First-principles data

* Ag4Al3GaSe8 (space group P1): r2SCAN+SOC (remark: doubtful: it includes the strain energy of another functional's geometry) ΔH_mix relative to AgAlSe2 (Pna21) and AgGaSe2 (Pna21) 0.722 meV per atom